Calculated properties

loss of one H atom from adsorbed CH<sub>2</sub>CHCO to the Ru(0001) surface, leaving CHCHCO* and H* by optB88-vdW//rev-vdW-DF2 (remark: the same calculation in rev-vdW-DF2 missed its lab check) -> activation barrier from the adsorbed reactant 0.24 eV